Computed values

strontium platinum oxide Sr₂PtO₃ (space group Imm2)
functional: r2SCAN+rVV10
bulk modulus B0: 115 GPa

cesium potassium magnesium fluoride Cs₂K₂Mg₃F₁₀ (space group I4/mmm)
functional: r2SCAN+rVV10
bulk modulus B0: 66 GPa

zirconium germanide Zr₃Ge₅ (space group Cmcm)
functional: DFT-r2SCAN
bulk modulus B0: 120 GPa

LaHfF7 (space group P21/c)
functional: DFT-r2SCAN
bulk modulus B0: 38 GPa

gadolinium rhodium tantalum oxide Gd₈RhTa₇O₃₂ (space group C2)
functional: DFT-r2SCAN
bulk modulus B0: 158 GPa

Sr-Ca-Ni-Ir compound SrCa₂Ni₃Ir₃ (space group P2)
functional: DFT-r2SCAN
bulk modulus B0: 130 GPa

scandium hafnium palladium silicide ScHf₅Pd₁₆Si₇ (space group Pmm2)
functional: DFT-r2SCAN
bulk modulus B0: 190 GPa

BaSiO₃ (space group R3̄m)
functional: DFT-r2SCAN
bulk modulus B0: 149 GPa

Fe13Pt3 (space group Amm2)
functional: DFT-r2SCAN
bulk modulus B0: 192 GPa

La₄IrP₂F₂ (space group R3̄m)
functional: DFT-r2SCAN
bulk modulus B0: 79 GPa

NaTi17Ta3C14O10 (space group P-3m1)
functional: DFT-r2SCAN
bulk modulus B0: 107 GPa

Rh-Pt-Sn-Bi compound Rh₃Pt₃Sn₂Bi₄ (space group P3̄m1)
functional: r2SCAN+rVV10
bulk modulus B0: 135 GPa